{"formula": "scandium aluminum silicide (ScAl2Si)", "sg": "No. 119", "xc": "PBEsol", "DOS within ~0.4 eV of EF [states/eV per atom]": 0.356}
{"formula": "HfCoNiIn intermetallic", "sg": "No. 216", "case": "point defect Fe_Ni, 1 in 8", "xc": "HSE06", "DOS within ~0.4 eV of EF [states/eV per atom]": 0.313, "spin polarisation near the Fermi level [%]": 10.90, "total spin magnetic moment of the cell [μ_B]": 14.75, "maximum site-projected spin moment [μ_B]": 2.259}